First-principles data

At the SevenNet-l3i5 (machine-learned potential) level, InFe3O6 [R3] (-1% biaxial strain in the (0001) plane) shows an average volume per atom of 11 Å3/atom.

According to r2SCAN+rVV10, As3N5 [Imm2] has an electron effective mass of 0.25 m0.